First-principles data

formula & symmetry & system & functional & result \\
\hline
NbTaGe & Fmmm, orthorhombic & cell parameters taken from TaNbSi & r2SCAN+SOC & density of states within about 0.2 eV of the Fermi level 0.580 states/eV per atom \\
Tl$_{3}$Y$_{3}$S$_{3}$TeSe$_{2}$ & Cm, monoclinic & - & HSE & volume 28.7 Å³/atom \\